Simulation summary

Compound & Symmetry & Theory & Result \\
\hline
trigonal Al$_{2}$Ag$_{2}$MgLa & P$\bar{3}$m1 & r2SCAN meta-GGA & wavelength of the dip in reflectivity 630 nm; reflectivity at the bottom of the spectral dip 47 % \\
monoclinic CsSbTe$_{2}$ & P2$_{1}$/c & r²SCAN+rVV10 & enthalpy of formation -0.6 eV per atom \\
K4P21I & Cmcm & r²SCAN+rVV10 shifted to the HSE06 gap & n$_{a}$(589 nm) 2.89; real part of the refractive index for E ∥ b at 589 nm 2.61; refractive index at 589 nm for light polarized along c 2.69 \\
orthorhombic MnCaSrS$_{3}$ & Pnma & r2SCAN meta-GGA & CBM effective mass 0.86 m₀ \\
rhombohedral PtY$_{8}$Se$_{3}$S$_{4}$ & R$\bar{3}$m & r2SCAN meta-GGA & V/N 23 Å³ per atom \\
orthorhombic ordered Fe$_{7}$Ga$_{0.5}$Al$_{0.5}$ & Cmmm & r2SCAN meta-GGA & occupation n_3d per Fe atom 6.8; band center ε_3d − E$_{F}$ of occupied Fe states -2.43 eV; occupation n_4s per Ga atom 1.2; band center ε_4s − E$_{F}$ of occupied Ga states -7.70 eV; occupation n_4p per Ga atom 2.8; band center ε_4p − E$_{F}$ of occupied Ga states -4.01 eV \\
trigonal CrCoAgF$_{6}$ & P$\bar{3}$1c & HSE06 hybrid DFT & calculated bandgap 4.7 eV \\
monoclinic MnCoNd$_{2}$O$_{6}$ & P2$_{1}$/c & r²SCAN+U & effective density of states in the valence band at 300 K 1e+20 per cm³; energy offset ΔE to the next same-spin valence band 0.00 eV; separation of the valence-band edges of the two spin channels 0.04 eV \\
monoclinic C$_{8}$H$_{10}$N$_{4}$ & P2$_{1}$/c & r²SCAN+rVV10 & energy above the ground-state hull 131 meV atom⁻¹; cohesion energy 4.83 eV per atom; ρ 1.51 g/cm³ \\
orthorhombic AlPd$_{4}$Ni & Cmmm & r2SCAN meta-GGA & Ni 3d projected DOS at the Fermi level (states/eV per Ni atom) 1.30; Pd 4d projected DOS at the Fermi level (states/eV per Pd atom) 0.31; Al 3p projected DOS at the Fermi level (states/eV per Al atom) 0.13 \\
CoAlF6 & P-1 & r²SCAN+U & elastic constant C$_{24}$ 35.9 GPa; elastic constant C$_{25}$ -2.2 GPa; elastic constant C$_{26}$ -8.8 GPa; elastic constant C$_{34}$ -2.3 GPa; elastic constant C$_{35}$ 2.4 GPa; elastic constant C$_{36}$ -3.6 GPa \\
tetragonal HgNaCsTe$_{2}$ & I$\bar{4}$m2 & r²SCAN+rVV10 & CBM effective mass 0.15 m₀ \\